According to r2SCAN+rVV10, W_5/SiO2(101) (α-cristobalite, 4.9 NH2 nm⁻²) (remark: the surface is metastable, as it has a lower form; this method missed its lab check; reactions weren't searched for, so a lower one may exist) has an energy of a surface-bond-breaking form relative to the ground-state intact form of -1.72 eV.
At the r2SCAN+rVV10 level, a 4-atom In cluster on Si(100)-(2×1), with one H on each dimer atom (remark: this method missed its lab check; reactions weren't searched for, so a lower one may exist) shows an energy of a surface-bond-breaking form relative to the ground-state intact form of -0.35 eV.
According to DFT-PBEsol, supported Rh_2 cluster on bare β-phase Mo2N(001) (remark: the same calculation in r2SCAN+rVV10 missed its lab check; reactions weren't searched for, so a lower one may exist) has an energy of a surface-bond-breaking form relative to the ground-state intact form of -1.02 eV.
According to DFT-PBEsol, a 4-atom Ni cluster on the bare (001) surface of tetragonal, β-Mo2N-type W2N (remark: the surface is metastable, as it has a lower form; the same calculation in r2SCAN+rVV10 missed its lab check; reactions weren't searched for, so a lower one may exist) has an energy of a surface-bond-breaking form relative to the ground-state intact form of -1.92 eV.
According to r2SCAN+rVV10, 4-atom Ti cluster on a free-standing MoS2 monolayer with 1/16 of the top-layer S atoms removed (remark: this method missed its lab check; reactions weren't searched for, so a lower one may exist) has an energy of a surface-bond-breaking form relative to the ground-state intact form of -3.49 eV.
At the r2SCAN+rVV10 level, Rh_5 on NH-terminated TiN(111), NH filling every site of the next N layer (remark: an idealized termination; this method missed its lab check; reactions weren't searched for, so a lower one may exist) shows an energy of a surface-bond-breaking form relative to the ground-state intact form of -1.33 eV.
At the r2SCAN+rVV10 level, a cluster of 3 Co atoms on a MoSe2 monolayer (remark: this method missed its lab check; reactions weren't searched for, so a lower one may exist) shows an energy of a surface-bond-breaking form relative to the ground-state intact form of -2.40 eV.
At the r2SCAN+rVV10 level, a 3-atom W cluster on the hydroxylated α-Al2O3(0001) surface (bridging OH density 15.3 nm⁻²) (remark: this method missed its lab check; reactions weren't searched for, so a lower one may exist) shows an energy of a surface-bond-breaking form relative to the ground-state intact form of -1.92 eV.
According to r2SCAN+rVV10, a 3-atom Ta cluster on Cu(111) (remark: this method missed its lab check; reactions weren't searched for, so a lower one may exist) has an energy of a surface-bond-breaking form relative to the ground-state intact form of -0.81 eV.
According to r2SCAN+rVV10, Mo4 cluster on Ag(111) (remark: this method missed its lab check; reactions weren't searched for, so a lower one may exist) has an energy of a surface-bond-breaking form relative to the ground-state intact form of -0.94 eV.
According to DFT-PBEsol, Mo_6 cluster on the clean distorted cubic TaN(100) surface (remark: a soft, vacancy-free slab, unlike the real crystal; the same calculation in r2SCAN+rVV10 missed its lab check; reactions weren't searched for, so a lower one may exist) has an energy of a surface-bond-breaking form relative to the ground-state intact form of -0.58 eV.
At the r2SCAN+rVV10 level, a 5-atom Pt cluster on bare wurtzite ZnO(10-10) (remark: this method missed its lab check; reactions weren't searched for, so a lower one may exist) shows an energy of a surface-bond-breaking form relative to the ground-state intact form of -0.04 eV.
At the r2SCAN+rVV10 level, a cluster of 6 Mo atoms on a MoTe2 monolayer (remark: this method missed its lab check; reactions weren't searched for, so a lower one may exist) shows an energy of a surface-bond-breaking form relative to the ground-state intact form of -1.32 eV.
At the r2SCAN+rVV10 level, a 3-atom Co cluster on monolayer WS2 (remark: this method missed its lab check; reactions weren't searched for, so a lower one may exist) shows an energy of a surface-bond-breaking form relative to the ground-state intact form of -1.95 eV.
At the r2SCAN+rVV10 level, Ir4 cluster adsorbed on clean alpha-MoO3(010) (remark: this method missed its lab check; reactions weren't searched for, so a lower one may exist) shows an energy of a surface-bond-breaking form relative to the ground-state intact form of -0.50 eV.
At the r2SCAN+rVV10 level, a cluster of 2 Mo atoms on a WSe2 monolayer (remark: this method missed its lab check; reactions weren't searched for, so a lower one may exist) shows an energy of a surface-bond-breaking form relative to the ground-state intact form of -2.85 eV.